Computed values

| crystal | case | method | remark | hopping barrier to a neighbouring vacant Ir site [eV] |
|---|---|---|---|---|
| substitutional Mo on the Ir site in amorphous Ir$_{45}$Ta$_{55}$ | mean value over the sites sampled | PBEsol on r2SCAN geometries | not checked against measurements; a learned potential made the glass; some hops end in hardly any well; only 2 sites gave a value; sites were chosen for an easy hop of the host's atom | 0.82 |